{"formula": "Hf11Au6N6", "sg": "Pmmn", "xc": "DFT-r2SCAN", "volumetric mass density [g/cm^3]": 15.28, "formation energy ΔEcp relative to the most competing phases [meV per atom]": 30, "atomization energy per atom [eV per atom]": 6.45, "DOS at EF [per eV per atom]": 0.32}
{"formula": "Fe7Co(110) surface", "sg": "Im-3m", "xc": "DFT-r2SCAN", "specific surface energy [J/m2]": 2.6}